When decomposition of adsorbed CH2CCHCH to adsorbed C2H2 and adsorbed CH2C on the Ir(111) surface is calculated with optB88-vdW//rev-vdW-DF2 (remark: the same calculation in rev-vdW-DF2 missed its lab check), the activation barrier from the adsorbed reactant is 1.05 eV.

We ran HSE06-D3(BJ)//r2SCAN+rVV10 on the reaction La* + 3 F* + HNMe2(g) → La vacancy + LaF2(NMe2)(g) + HF(g) at a top La atom (originally bonded to 9 F) on LaF3 (0001) (1.33 nm² cell) (remark: r2SCAN+rVV10 missed its lab check on which materials etch) and found that its overall reaction energy per atom removed is 7.30 eV.

We ran transition-state theory on HSE06-D3(BJ)//r2SCAN+rVV10 on the reaction Mo(CO)6 → Mo(CO)5* + CO at a full inhibitor layer of CF3COOH (bound by CF3COOH + OH* → C2O2F3* + H2O; 3.4 per nm²), less one molecule per cell, on amorphous SiO2 with 4.1 OH/nm² (1.45 nm² cell, gas at 10 Pa) (remark: not checked against measurements; one patch of a glass that a learned potential made; the slab has a lower form; with estimated vibrations) and found that its Arrhenius activation energy of the reaction from the adsorbed state (250 °C) is 1.46 eV, its log10 of the rate constant of the reaction from the adsorbed state in s⁻¹ (250 °C) is -1.8, its log10 of the reverse rate constant in s⁻¹ (250 °C) is 8.0, its Arrhenius activation energy of desorption of the gaseous product (250 °C) is 0.11 eV, its log10 of the rate constant of desorption of the gaseous product in s⁻¹ (250 °C) is 12.5 and its log10 of the reaction probability per collision (250 °C) is -13.3.

When the reaction MoCl5 → MoCl4* + Cl* at a full inhibitor layer of hexanethiol (bound by HexSH + OH* → C6H13S* + H2O; 4.5 per nm²), less one molecule per cell, on amorphous Al2O3 with 7.2 OH/nm² (1.11 nm² cell, gas at 10 Pa) is calculated with transition-state theory on HSE06-D3(BJ)//r2SCAN+rVV10 (remark: not checked against measurements; in the adsorbed product the ligand only bridges to the surface; its electronic state is in doubt; one patch of a glass that a learned potential made; the product can fall back, so it assumes a further step that takes 1 s; the slab has a lower form; the top may be a constrained point on the way into the layer; with estimated vibrations), the log10 of the net rate per site in s⁻¹, ignoring competing reactions (250 °C) is -10.7, the log10 of the net rate per site in s⁻¹, ignoring competing reactions (400 °C) is -11.4 and the log10 of the net rate per site in s⁻¹, ignoring competing reactions (550 °C) is -11.8.

We ran PBE0-D3(BJ)/SMD//B3LYP-D4 with no outer waters on the aqueous conversion of [VO(OH)3] (tetrahedral, singlet) to [VO(OH)3(H2O)] (trigonal bipyramidal, singlet) (balanced by liquid water) (remark: not checked against measurements) and found that its standard Gibbs energy change at 25 °C is 20.6 kJ/mol.

We ran vdW-DF2 on thiophene adsorbed on bare Co(0001) (coverage 1.19 per nm², intact) (remark: at best metastable, as a reacted form is lower in r2SCAN+rVV10) and found that its shortest bond from adsorbate S to surface Co is 2.35 Å.

We ran harmonic transition-state theory on rev-vdW-DF2 on the reaction of adsorbed cyclo[C(CH(CH3)2)CHCHC(CH3)(O)CHCH] with adsorbed O to adsorbed cyclo[C(CH(CH3)2)CHCC(CH3)(O)CHCH] and OH on Ru(10-15) (remark: this method missed its lab check on barriers; a much lower path may exist) and found that its log10 of the forward rate constant in s⁻¹ (200 °C, per site at unit coverages) is -4.4, its log10 of the forward rate constant in s⁻¹ (300 °C, per site at unit coverages) is -1.4, its log10 of the forward rate constant in s⁻¹ (400 °C, per site at unit coverages) is 0.7 and its log10 of the backward rate constant in s⁻¹ (300 °C, per site at unit coverages) is 0.8.

We ran LAK on r2SCAN geometries on an O atom (bonded to 4 Zn; 2.81 Å from the defect) at interstitial H (charge +1; as a hydroxyl; nearest metals Zn at 2.5 Å, Zn at 2.5 Å, Zn at 2.5 Å, Zn at 2.9 Å and Ga at 2.9 Å) in gallium zinc oxide (amorphous, 1 Ga per 2 Zn) (remark: such values missed their lab check; a learned potential made the glass; the sign means little, as η is near 1) and found that its quadrupole coupling C_Q of ¹⁷O is -2.11 MHz.

When the aqueous cleavage of the Si-Si bond of SiH2(SiH3)-SiH3 (a cluster model of silicon) by HCl (3 further explicit waters, etchant at 1 mol/L, its parts already together, direct path with no adduct) is calculated with LC-ωPBE-D3(BJ)/SMD//B3LYP-D4 (remark: this method missed its lab check), the Gibbs energy barrier at 25 °C (largest rise from the reactants or any minimum reached first) is 135.0 kJ/mol and the log10 of the Eyring rate per bond in s⁻¹ (25 °C, 1 mol/L of preassociated etchant) is -10.9.

We ran r2SCAN+rVV10//rev-vdW-DF2 on the reaction Mo((CH3)3CN)2(N(CH3)2)2* + O* → Mo((CH3)3CN)2(CH3NCH2)(N(CH3)2)* + OH* on Mo(111) (remark: this method puts whole depositions too far uphill) and found that its reaction energy (each species adsorbed separately) is -0.26 eV.

When interstitial zirconium (Zr_{i}) in hexagonal Zr4Al3 intermetallic [P6/mmm] (having pushed one Al off its site) is calculated with r2SCAN + defect scattering theory (remark: not checked against measurements; less reliable, as a host atom has left its site), the residual resistivity in the dilute limit (averaged over directions) is 89.8 μΩ cm per at.%, the residual resistivity in the dilute limit (along a) is 115 μΩ cm per at.% and the residual resistivity in the dilute limit (along c) is 39.8 μΩ cm per at.%.

When monoclinic WAl4 intermetallic [Cm] (r2SCAN structure, axes c < a < b) is calculated with HSE06, the product ρλ of resistivity and mean free path (constant mean free path, from the conductivity's mean over directions) is 36.0 ×10⁻¹⁶ Ω m².